According to r²SCAN+rVV10, the band of the O-H stretch of OH bonded to Si (2 modes per cell) at the reacting site before the step O-H* + Si(nPr)Cl3 → O-SiCl3* + C3H8 on α-cristobalite SiO2(101) with 4.9 single silanols per nm² (1.6 nm² cell) (remark: not checked against measurements) has an infrared band strength per cell for out-of-plane polarisation of 8.8 km/mol.
According to DFT-PBEsol, the band of the Si-H stretch of SiH bonded to three Si (one mode per cell) at the reacting site after the step Si2H6(g) → Si2H5* + H* (at the two atoms of one dimer (bare Si and bare Si)) on otherwise H-covered Si(001)-2×1 (2.4 nm² cell) (remark: not checked against measurements; the product may have lower forms; rough, from few k-points) has an integrated IR absorption intensity per cell, summed over both in-plane polarisations of 14 km/mol.
According to r²SCAN+rVV10, the band of the bend of NH bonded to two Si (one mode per cell) at the reacting site after the step N-H* + SiMe3Cl → N-SiMe3* + HCl on β-Si3N4(0001) with 6.0 NH2 and 6.0 NH per nm² (1.5 nm² cell) (remark: not checked against measurements; the product may have lower forms) has an infrared band strength per cell for out-of-plane polarisation of 69 km/mol.